Computed values

## elementary step CH3CH2I* → CH3CHI* + H* on F-covered Rh(111) with 9.9 preadsorbed F atoms per nm², 1.01 nm² of surface per periodic cell
optB88-vdW//rev-vdW-DF2 results
remark: the same calculation in rev-vdW-DF2 missed its lab check on clean surfaces' barriers; any barrier to entering the layer is left out
energy of the transition state relative to the gas-phase reactant: -0.83 eV

## adsorbed CCCHC(C)O → adsorbed CCCHCC + adsorbed O on θ-CuAl2(101) with Al/Cu termination
RPBE//rev-vdW-DF2 results
remark: the surface itself rearranges; a much lower path may exist
activation barrier from the adsorbed reactant: 1.44 eV

## rutile SnO2 (P42/mnm), Ni on Sn's site, charge +1, spin 1/2, about C2v symmetry, nucleus: O with 1 Ni at 1.85 Å and 2 Sn at 2.11 Å, 3.78 Å from the atom with the most spin
DD-PBE0 on HSE06 geometries results
isotropic ¹⁷O hyperfine coupling a: 4.86 MHz
axial ¹⁷O hyperfine coupling b (A∥ = a + 2b): 2.80 MHz
net spin on the atom (in its Voronoi cell): -0.010 electrons

## BN, recoil event initiated on the nitrogen sublattice, hexagonal BN structure, atom with 3 B neighbours, 192 atoms at 0 K, lattice from r2SCAN+rVV10, recoil direction [0.76 -1 0.24 -0.22] (24° from a bond), passing 0.6 Å from the B atom 1.3 Å along the path, one run with a 32.6 eV recoil
r²SCAN molecular dynamics results
distance of the struck atom from its site (at 26.29 fs): 2.14 Å
distance of the struck atom from its site (at 38.71 fs): 2.55 Å
distance of the struck atom from its site (at 57.81 fs): 2.90 Å
distance of the struck atom from its site (at 88.84 fs): 3.24 Å
distance of the struck atom from its site (at 131.97 fs): 2.86 Å
distance of the struck atom from its site (at 196.59 fs): 2.60 Å

## O interstitial in amorphous In-Ga-O (In:Ga = 2:1), at a site where it rests at charge 0 as a peroxide ion, with O bonded to Ga at 2.14 Å, In at 2.24 Å, In at 2.44 Å, and O bonded to Ga at 2.05 Å, In at 2.23 Å, In at 2.40 Å, In at 2.63 Å
HISS results
remark: a learned potential made the glass; not checked against measurements, and a related check on crystals missed; one site in one model
transition level above valence band (0/-2): 1.59 eV

## melt-quenched amorphous InGaZnO4 (quench rate 270 K/ps), In atom (bonded to 5 O; 2.06 Å from the defect) at an O vacancy (charge +2; the missing O was bonded to 1 In and 2 Ga; nearest metals Ga at 2.0 Å, In at 2.1 Å, In at 2.8 Å, Ga at 3.0 Å and Ga at 3.1 Å)
r2SCAN results
remark: such values missed their lab check, which had only other elements; a learned potential made the glass
quadrupole coupling C_Q of ¹¹⁵In: 251 MHz
field-gradient asymmetry η: 0.11

## O interstitial in amorphous In-Ga-O (In:Ga = 3:1), at a site where it sits at charge 0 as a peroxide ion, one O bonded to In at 2.11 and 2.13 Å, the other O to In at 2.12 Å and Ga at 2.14 Å, EF at the CBM, referenced to ½O2
HSE06 results
remark: a learned potential made the glass; not checked against measurements, and a related check on crystals missed; a single hole may be bound too weakly; one site in one model; includes a lasting rearrangement of the glass
formation energy (charge -1): 0.51 eV

## a-InGaZnO (In:Ga:Zn = 2:1:3), H atom (neighbours In at 1.74 Å (which has 5 O); nearest O at 2.46 and 2.51 Å) at an O vacancy holding one H (charge -1; as H on metal; the missing O was bonded to 1 In, 1 Ga and 1 Zn; nearest metals Zn at 1.7 Å, Ga at 1.7 Å, In at 2.3 Å, In at 2.8 Å and Zn at 3.2 Å)
LAK on r²SCAN geometries results
remark: such values missed their lab check, which had only other elements; a learned potential made the glass; it may ionize in a larger cell; metals trap two of the electrons, and in HSE06 such forms are almost never as stable as charge +1
quadrupole coupling C_Q of ²H: 0.064 MHz
field-gradient asymmetry η: 0.07

## Si2N2O (Cmc21), Co on Si's site, charge -1, spin 2, about C1 symmetry, nucleus: Si with 1 O at 1.63 Å and 3 N at 1.68 to 1.74 Å, 2.96 Å from the atom with the most spin
PBEsol on HSE06 geometries results
net spin on the atom (in its Voronoi cell): 0.020 electrons

## unsupported 6-cation-layer (100) slab cleaved from ferroelectric o-Hf0.5Zr0.5O2 (Pca21), polar axis c, Hf and Zr in alternate planes, 1×2 cell, bare, doped with 1 N for O and 1 F for O per 51 Å² cell, dopants in the second cation layer at the face with the lower vacuum level before doping
one-shot HSE06 on r²SCAN+rVV10 orbitals and geometries results
remark: not checked against measurements; the doped film is only metastable
solution energy (taking up HF and NH3 and giving off H2O): 1.776 eV per N

## the reaction CH3* → CH2* + H* on Al-terminated Al3Ta(110) precovered with 8.6 CH3 per nm², 1.4 nm² cell
harmonic transition-state theory on optB88-vdW//rev-vdW-DF2 results
remark: the same calculation in rev-vdW-DF2 missed its lab check on clean surfaces' barriers; the layer has a lower arrangement that the search missed; the layer rearranges into a higher form than its reference, and a lower one may exist; a lower path, on which other bonds change too, may exist; the barrier may be too low, as DFT didn't follow the whole path
log10 of the forward rate constant in s⁻¹ (200 °C): 5.1
log10 of the forward rate constant in s⁻¹ (300 °C): 6.5
log10 of the forward rate constant in s⁻¹ (400 °C): 7.4

## initially bare Si(111), with adatoms and rest atoms (2×2), after adsorbing 10.4 Cl per nm², 1.53 nm² cell
r²SCAN+rVV10 results
remark: a rebuilt layer, which a real surface needn't reach
number of broken back bonds in the cell: 10

## the aqueous equilibrium [Zr(H2PO4)(OH)(H2O)6]²⁺ ⇌ [Zr(HPO4)(OH)(H2O)4]⁺ + 2 H2O + H⁺, ligand, in any protonation state: phosphate
PBE0-D3(BJ)/SMD//B3LYP-D4 with 12 explicit outer waters results
remark: the same calculation in ωB97M-V/SMD missed its lab check; the method's mean absolute error on like measurements is 2.2 log units
pKa at 25 °C: -5.0

## the gas-phase ion-pair formation e⁻ + MoCpBr2 → MoCpBr⁺ + Br⁻ + e⁻
CCSD(T)//ωB97X-D3(BJ) results
remark: not checked against measurements
thermochemical threshold energy at 0 K: 6.63 eV

## reaction WO2Cl2(g) + 3/2 HCHO(g) → W(s) + 3/2 CO2(g) + 2 HCl(g) + 1/2 H2O(g)
ωB97M(2) with measured sublimation enthalpies results
remark: the same calculation in ωB97M-V missed its lab check
reaction enthalpy at 298 K: 0.11 eV

## the reaction AlI* → Al* + I* on Al-terminated D023-ZrAl3(110)
harmonic transition-state theory on rev-vdW-DF2 results
remark: this method missed its lab check on barriers
log10 of the forward rate constant in s⁻¹ (200 °C): 10.5
log10 of the forward rate constant in s⁻¹ (300 °C): 10.8
log10 of the forward rate constant in s⁻¹ (400 °C): 11.1
log10 of the backward rate constant in s⁻¹ (300 °C, per site at unit coverages): 6.9
log10 of the reaction probability per collision from the gas (300 °C): 0.0